The (100) surface of LaPtInGa2 (P4/nmm) (8.8 Å film) was studied in HSE, where its calculated band gap equals 0.00 eV.

Pb3SeTe2 (C2/c) was studied in HSE, where its calculated band gap equals 1.02 eV.

Within r²SCAN+D3(BJ), a sheet of Hf3S3Se2Te (Cm) (1 layer) is found to have a calculated band gap of 0.43 eV.

LuB2C (Pbam) was studied in HISS, where its calculated band gap equals 0.00 eV.